Calculated properties

HSE06 run on silicon dangling bond back-bonded to three oxygen atoms near the interface of SiO2 with Si0.5Ge0.5(001) coherently strained to Si, 3.6 Å into the amorphous SiO2 from interface 2, total charge 0, reaction: Si• + H2S → Si-SH + H (remark: one path at one site in one model; not checked against measurements) finished: EIS relative to neutral DB + H2S(g) = 0.07 eV, saddle-point energy relative to the neutral dangling bond and H2S at infinite separation = 0.26 eV, ΔEFS vs. DB⁰ + H2S(g) = 0.20 eV
HISS run on near-interface C dangling bond with three Si neighbours in SiO2 on the polar 4H-SiC surfaces, 0.8 Å into the 4H-SiC from interface 2, the C face, (000-1), of 4H-SiC against SiO2, total charge 0, reaction: C• + H2S → C-SH + H (remark: one path at one site in one model; the bonds that change differ from those named; not checked against measurements) finished: EIS relative to neutral DB + H2S(g) = 0.43 eV, saddle-point energy relative to the neutral dangling bond and H2S at infinite separation = 2.76 eV